Simulation summary

zinc-blende SiGe, silicon vacancy (VSi), an ordered alloy, net spin 1 μB at charge +1 and 0 μB at charge 0
functional: HISS
remark: the spin is unsure
configuration coordinate displacement ΔQ for the +1/0 transition: 6.80 amu^½ Å
largest shift in atomic position between the relaxed +1 and 0 charge states: 0.40 Å

gas-phase reaction Lu(OtBu)3 → Lu(OH)(OtBu)2 + Me2C=CH2
functional: PBE0-D3(BJ)
imaginary frequency of the transition state (absolute value): 1995 1/cm
RTS(C-H) for bond breaking: 1.383 Å
RTS(O-C) for bond breaking: 1.905 Å
transition-state O-H bond length (bond being formed): 1.253 Å

MoOI adspecies on the Si termination of Mo3Si(110)
functional: rev-vdW-DF2
shortest Mo-Si distance (adsorbate Mo, surface Si): 2.45 Å
nearest-neighbor distance from adsorbate Mo to surface Mo: 2.66 Å
shortest I-Mo distance (adsorbate I, surface Mo): 3.01 Å
shortest O-Si distance (adsorbate O, surface Si): 1.75 Å
shortest O-Mo distance (adsorbate O, surface Mo): 2.25 Å
Mo–I bond length in the adsorbate: 2.81 Å

AlCl on Ru(0001), 1.02 nm² cell
functional: RPBE//rev-vdW-DF2
remark: not checked against measurements; at best metastable in rev-vdW-DF2; a forced packing, past saturation
coverage-averaged adsorption energy at 13.8/nm², per adsorbate, negative when stable: -1.24 eV

a-Si3N4 surface at coverages of 4.3 nm⁻² for NH2 and 4.3 nm⁻² for NH, C atom (in C2H4O; bonded to 3 H and C) of reacted MeCHO (inserted into a surface Si-N bond), coverage 0.86 per nm²
functional: r²SCAN ΔSCF on r²SCAN+rVV10 geometries
remark: its lab check passed, but had no case like this; one small patch, and a learned potential made the glass; the surface is metastable, as it has a lower form; other products may be lower
C 1s XPS binding energy referred to the vacuum level of the surface before adsorption and calibrated to a single measured peak: 289.22 eV

amorphous In2O3, O atom (neighbours In at 2.08 Å (which has 5 O), In at 2.11 Å (5 O), In at 2.19 Å (6 O)), defect-free, quenched sample 2, 1 eV broadening, energy scale calibrated to ZnO's measured peak
functional: LAK with a full core hole on r²SCAN geometries
remark: not checked against measurements; a learned potential made the glass
O K-edge absorption cross section at the 1st of 5 peaks: 0.90 Mb
O K-edge absorption cross section at the 2nd of 5 peaks: 0.69 Mb
maximum cross-section of the 3rd of 5 peaks in the O K-edge absorption spectrum: 0.58 Mb
O K-edge XAS peak cross-section (peak 4 of 5): 0.40 Mb
O K-edge XAS peak cross-section (peak 5 of 5): 0.42 Mb

gaseous S2F10, name: disulfur decafluoride
functional: binary-encounter-Bethe (BEB) theory on Hartree-Fock orbitals with an ωB97M-V threshold
remark: not checked against measurements; its ionization threshold is unsure
electron kinetic energy at the ionisation cross-section peak (E_peak): 130 eV

the gas-phase reaction Ge(OEt)4 → Ge(OH)(OEt)3 + C2H4
functional: ωB97M-V//PBE0-D3(BJ)
remark: not checked against measurements
ΔH^‡(298 K), single step: 255.5 kJ/mol
one-step Gibbs energy of the transition state relative to the reactants at 298 K and 1 bar: 252 kJ/mol
one-step Gibbs energy of the transition state relative to the reactants at 500 K and 1 bar: 249 kJ/mol
one-step Gibbs energy of the transition state relative to the reactants at 700 K and 1 bar: 246 kJ/mol

adsorbed H atom on Cl-precovered Ir(111), Cl precoverage 6.8 × 10¹⁴ cm⁻², 1.03 nm² cell
functional: optB88-vdW//rev-vdW-DF2
remark: the same calculation in rev-vdW-DF2 missed its lab check on clean surfaces
formation energy referenced to gas-phase H2: -0.44 eV
ΔE_ads relative to the clean surface (positive = weaker adsorption): 0.03 eV

non-crystalline In-Zn oxide of metal composition In:Zn = 1:1, In atom (neighbours O at 2.14, 2.17, 2.19, 2.21, 2.22 and 2.35 Å; nearest metal Zn at 2.91 Å; 4.28 Å from the defect) at interstitial H (charge 0; as H on metal; nearest metals Zn at 1.7 Å, In at 2.1 Å, In at 2.4 Å, In at 3.0 Å and In at 3.3 Å)
functional: HSE06 on r²SCAN geometries
remark: a learned potential made the glass; the structure isn't a minimum in HSE06; this method's Ga and In couplings were 30 to 70% too small in two measured radicals; the isotropic part lacks core polarization; this form is never the stable one in HSE06
¹¹⁵In isotropic hyperfine coupling constant: -51.3 MHz
¹¹⁵In A-tensor principal value (smallest by absolute value): -47.5 MHz
principal value of A(¹¹⁵In) with the second-largest magnitude: -53.2 MHz
¹¹⁵In hyperfine coupling tensor principal component (largest in magnitude): -53.4 MHz

Al(CH3)2Cl on Mo(111)
functional: RPBE//rev-vdW-DF2
remark: the same calculation in rev-vdW-DF2 missed its lab check
ΔE_ads (negative for stable adsorption): -2.11 eV
formation energy referenced to solid Al and gas-phase CH4, HCl and H2: -1.86 eV

the gas-phase dissociation SiCl3(OCH2CF3)⁻ → SiCl3⁻ + OCH2CF3
functional: ωB97M-V//ωB97X-D3(BJ)
remark: not checked against measurements
dissociation energy at 0 K: 2.69 eV

amorphous-phase Y2Si2O7, reaction Y-O + HF → Y-F + H-O of one molecule with one Y-O bond, at one 2.26 Å bond picked for a low transition state and for a low product, with the attacked Y bonded to 8 O, and the leaving O to 1 Si and 2 Y at angles of 98° and 141° to the bond, in the product
functional: r²SCAN+rVV10
remark: a learned potential made the glass; other bonds change too; the molecule falls apart with no barrier; the attacked bond doesn't fully break
atoms-in-molecules (AIM) charge on the Y undergoing attack: 2.34 e
Bader charge on the leaving O atom: -1.50 e
QTAIM charge of the molecule's F atom: -0.79 e
QTAIM charge of the transferred H atom: 0.67 e

the gas-phase dissociative electron attachment e⁻ + InCl2(NH3) → InCl(NH3)⁻ (as loosely held pieces) + Cl
functional: ωB97M-V//ωB97X-D3(BJ)
remark: not checked against measurements
thermochemical threshold at 0 K: 2.15 eV

F atom elimination from OF2 upon gas-phase electron capture to leave the OF⁻ anion
functional: r²SCAN-D4//ωB97X-D3(BJ)
remark: not checked against measurements
thermochemical threshold at 0 K: -0.32 eV

substitutional F at a site 4.0 Å below the Rh(110) surface
functional: rev-vdW-DF2
height of F relative to the top atomic plane of the clean surface: -4.47 Å
off-site displacement of F: 0.52 Å
F–Rh NN distance: 2.23 Å
net Bader charge of F: -0.66 e
largest host-lattice atomic displacement u_max: 0.07 Å

H_O (one H on an O site) in amorphous In-Ga-Zn oxide with In:Ga:Zn = 1:4:1, mean over 3 sites with 2 Ga + 1 Zn around the site
functional: hybrid DFT (HSE06)
remark: a learned potential made the glass; not checked against measurements; leaves out levels buried in the valence band; some of its traps are shallow in r2SCAN, and may ionise in a larger cell
filled Kohn-Sham defect level relative to the conduction band minimum, charge -1: -1.35 eV

R-stacked 2L-WSe2 halfway along the sliding coordinate connecting the AbA BcB and AbA CaC states, under a vertical pressure of 1 GPa, sites lettered from the bottom, anions in capitals
functional: r²SCAN+rVV10
remark: not checked against measurements
enthalpy relative to AbA BcB stacking: 20.39 meV per unit cell
vertical separation between the closest atomic planes of neighboring layers: 3.255 Å

neutral K atom interacting with a neutral Ca atom in vacuum, lowest electronic state found, the interaction energy over the bare nuclei's repulsion
functional: scalar-relativistic r²SCAN
remark: not checked against measurements
Coulomb screening factor for atoms 1.8 Å apart: 0.00246
Coulomb screening factor for atoms 2 Å apart: 0.00158
Coulomb screening factor for atoms 2.2 Å apart: 0.00107
Coulomb screening factor for atoms 2.4 Å apart: 0.000765
Coulomb screening factor for atoms 2.6 Å apart: 0.000550
Coulomb screening factor for atoms 2.8 Å apart: 0.000389

indium gallium zinc oxide (ZnInGaO4) (space group R3m, #160), titanium interstitial (Ti_i), with the pure elements as reservoirs
functional: r²SCAN with HSE06 band edges
remark: a lower state may be missing; an unsure finite-size correction; the guest may have taken a host atom's site; not checked against measurements
energy of defect formation with the Fermi level at the gap centre: -4.96 eV
preferred defect charge q with the electron chemical potential at mid-gap: 4 e

ZnLi2Si (space group P63/mmc, #194), r2SCAN structure
functional: DFT-PBEsol
average carrier speed at the Fermi level: 7.99 ×10⁵ m/s

monoclinic hafnia (space group P21/c, #14), fluorine–vacancy defect pair (FO–VO), on the O site with 3 Hf neighbours at a mean 2.08 Å and the O site with 3 Hf neighbours at a mean 2.08 Å, net spin 0 μB at charge +3 and 1 μB at charge +2
functional: HISS
remark: the pair isn't bound at some charges; such values missed their lab check
vertical emission energy for radiative capture of an electron by the defect in charge state +3: 1.09 eV
vertical photoionization energy for electron emission from charge state +2: 3.88 eV

hydroxylated monoclinic ZrO2(-111) facet bearing 4.5 bridging OH groups per square nanometer, (ethylcyclopentadienyl)(pyrrolyl)ruthenium adsorbed, 1.33 nm² cell
functional: ωB97M-V//r²SCAN+rVV10
remark: not checked against measurements
molecular E_ads, negative for exothermic adsorption: -1.80 eV

non-crystalline SiO2 with 4.1 surface OH groups per square nanometer, reaction O-H* + RuCp2 → O-Ru(C5H5)* + CpH (RuCp2 = bis(cyclopentadienyl)ruthenium) at a full inhibitor layer of (dimethylamino)trimethylsilane (bound by SiMe3(NMe2) + H* → SiC3H9* + C2H7N; 2.8 per nm²), less one molecule per cell,, 1.45 nm² cell
functional: HSE06-D3(BJ)//r²SCAN+rVV10
remark: not checked against measurements; one patch of a glass that a learned potential made; the slab has a lower form
ETS relative to the separated reactants: 1.78 eV
energy barrier with respect to the adsorbed state: 2.56 eV
ΔETS = ETS(with inhibitor) − ETS(without inhibitor), best site on each surface: 1.01 eV
reaction energy to the adsorbed products, relative to the separated reactants: 0.81 eV
energy of the separated products relative to the separated reactants: 2.16 eV